Computed values

Task: estimate the ωB97X-D3(BJ) result for gaseous Hf(MeCp)(NMe2)2 (name: bis(dimethylamido)(methylcyclopentadienyl)hafnium).
Answer: θ_N-Hf-N 113 degrees

Task: estimate the ωB97X-D3(BJ) result for gaseous HfCl2(NMe2)2⁺ (doublet, cation of: dichlorobis(dimethylamido)hafnium).
Answer: θ_N-Hf-N 94 degrees